formula	space group	theory	remark	result
Ge₅Si₇	P3m1	DFT-PBEsol	-	hole conductivity effective mass (directional harmonic mean) 0.147 m_0; shear modulus (VRH average) 57.86 GPa; modulus of elasticity (Hill average) 141.0 GPa; elastic modulus C11 168.6 GPa; elastic modulus C12 46.58 GPa
Ag2SiS3	Cc	AM05	doubtful	hole conductivity effective mass (directional harmonic mean) 1.540 m_0
rubidium sodium gold arsenide (RbNaAuAs)	Ama2	DFT-r2SCAN	-	hole conductivity effective mass (directional harmonic mean) 0.793 m_0
NaAlTe2	I-42d	DFT-r2SCAN	-	hole conductivity effective mass (directional harmonic mean) 0.518 m_0
potassium cadmium phosphide (KCdP)	P4/nmm	TM	doubtful	hole conductivity effective mass (directional harmonic mean) 0.545 m_0
AlB2N2P	I-4m2	DFT (LDA)	-	hole conductivity effective mass (directional harmonic mean) 0.370 m_0
ordered Mg₀.₅Hg₀.₅Se₀.₇₅Te₀.₂₅	P3m1	DFT-r2SCAN	-	hole conductivity effective mass (directional harmonic mean) 0.160 m_0
Mg2MnI6	C2/m	rVV10	doubtful	hole conductivity effective mass (directional harmonic mean) 1.528 m_0